We ran r²SCAN on HoNi5Si3 (#62) and found that its formation energy is -0.72 eV per atom.
When TiCr2B4 (#71) is calculated with r²SCAN, the formation energy is -0.67 eV per atom.